Q: What does DD-r²SCAN give for a complex of a Ta-on-Hf substitution and an interstitial H atom in HZO (HfZrO4) (Pc, No. 7) (M_tot = 1 μ_B at q = -1, M_tot = 0 μ_B at q = -2, metastable state at q = -2)?
A: The double acceptor level (1-/2-) above E_v is 5.63 eV and the double acceptor level (1-/2-) below E_c is 0.70 eV.

Q: What does HSE06 give for interstitial Ta in rhombohedral Sb2Te3 (R-3m) (with the pure elements as reservoirs) (remark: an unsure finite-size correction; a lower state may be missing; a hybrid suits this metal reservoir poorly; not checked against measurements)?
A: The charge-state +3 formation energy (E_F at the VB maximum) is 0.95 eV.

Q: What does r2SCAN give for an O atom (bonded to 1 Ga and 3 Zn; 3.24 Å from the defect) at an O vacancy (charge 0; the missing O was bonded to 4 Zn; nearest metals Zn at 1.6 Å, Zn at 1.7 Å, Zn at 1.8 Å, Zn at 1.8 Å and Ga at 3.5 Å) in amorphous mixed oxide of indium, gallium and zinc in the atomic proportions 1:1:4 (remark: such values missed their lab check; a learned potential made the glass)?
A: The ¹⁷O QCC (C_Q) is 3.03 MHz and the electric field gradient asymmetry parameter is 0.62.

Q: What does rev-vdW-DF2 give for an ordered monolayer of the thiol C11H24OS (R-SH → RS* + ½ H2, R = 11-hydroxyundecyl) on adsorbate-free Pt(111) surface (remark: not checked against measurements; a small difference, which magnifies errors)?
A: The differential reaction energy per molecule from 3.75 to 4.28 molecules/nm² (negative = favorable) is -2.2 eV and the differential reaction energy per molecule from 4.28 to 5.00 molecules/nm² (negative = favorable) is -1.3 eV.

Task: estimate the HSE06 on r²SCAN geometries result for a Zn atom (bonded to 4 O; to 5 O without the defect; 3.97 Å from the defect) at interstitial H (charge -1; as H on metal; nearest metals Zn at 1.7 Å, In at 1.8 Å, In at 2.6 Å, In at 3.3 Å and Ga at 3.7 Å) in amorphous mixed oxide of indium, gallium and zinc in the atomic proportions 3:2:1 (remark: such values missed their lab check; a learned potential made the glass; usually not the lowest form at this charge).
Answer: C_Q(⁶⁷Zn) 47.0 MHz

Task: estimate the PBEsol ΔSCF on r²SCAN+rVV10 geometries result for an N atom (in C8H19N2Si; bonded to C and Si, and to Si of the surface; N-C 1.49 Å, N-Si 1.75 Å, N-surface Si 1.71 Å) of reacted SiH2(NHtBu)2 (split into C8H19N2Si (on N and Si), H (on Si) and 2 × H (on N)) on bare β-Si3N4(0001) (coverage 0.67 per nm²) (remark: not checked against measurements; the surface is metastable, as it has a lower form; other products may be lower).
Answer: core-level N 1s binding-energy shift (relative to N bonded to H, C and Si in gaseous SiH2(NHtBu)2) -0.47 eV

Task: estimate the ωB97M-V//ωB97X-D3(BJ) result for the gas-phase abstraction Ti(N(CH3)2)2Cl2 + H → Ti(N(CH3)2)2Cl + HCl.
Answer: transmission coefficient κ (Eckart tunneling, highest TS, 100 °C) 91, transmission coefficient κ (Eckart tunneling, highest TS, 200 °C) 13, transmission coefficient κ (Eckart tunneling, highest TS, 300 °C) 5.4 and transmission coefficient κ (Eckart tunneling, highest TS, 400 °C) 3.3

Task: estimate the r²SCAN ΔSCF on r²SCAN+rVV10 geometries result for a C atom (in C8H20N2Si; bonded to 3 H and C; C-C 1.53 Å; one of 3 alike) of reacted SiH2(NHtBu)2 (split into C8H21N2Si (on Ru) and H (on Ru)) on bare Ru(0001) (coverage 0.63 per nm²) (remark: not checked against measurements; other products may be lower; a charge-transfer final state, so the main line may lie higher).
Answer: core-level C 1s binding-energy shift (relative to C bonded to 3 H and C in gaseous SiH2(NHtBu)2, after adding the adsorbate-free surface's work function) -0.43 eV